Formula & Symmetry & Case & Method & Result & experimental value \\
\hline
monoclinic Pb6I3Br11 & C2/m & - & r²SCAN+rVV10 & magnetization M 0.00 μB/atom & - \\
tetragonal BaScSi & P4/nmm & no spin & PBE & volume 29.2 Å^3/atom & - \\
1T-tantalum carbosulfide & P-3m1 & - & r²SCAN+rVV10 & ρ 9.08 g cm⁻³; atomisation energy per atom 7.19 eV per atom; D(EF) 0.26 per eV per atom & - \\
KSO3Cl & P21/m & (001) surface & r²SCAN+rVV10 & IE (semilocal DFT) 7.59 eV; χ (semilocal DFT) 2.58 eV & - \\
HfPdGe & Pnma & - & r2SCAN & theoretical band gap Eg 0.00 eV & - \\
Sc3BBi & Pm-3m & (100) surface & r²SCAN+rVV10 & specific surface energy 1.29 J/m² & - \\
rhombohedral ScZrP2 & R-3m & - & r2SCAN & volume 18.6 Å^3/atom & - \\
Sr2Sb2O7 & Imma & - & r2SCAN & theoretical direct gap Eg^dir 2.62 eV & - \\
NaCl-type copper monoiodide & - & - & r²SCAN+D4 & ρ 6.90 g cm⁻³; energy relative to competing phases 235 meV per atom & CuI (F-43m): density = 5.62 g/cm³ (288 to 298 K) \\
(0001) rhombohedral CsPd2Ag surface & R-3m & another cut & r2SCAN & specific surface energy 0.43 J/m² & - \\
orthorhombic NdNiC2 & Amm2 & - & r2SCAN & ρ 7.13 g cm⁻³; D(EF) 0.39 per eV per atom & - \\
rhombohedral TlIF6 & R-3 & - & vdW-DF-cx & ρ 5.21 g cm⁻³; energy relative to competing phases -10 meV per atom & - \\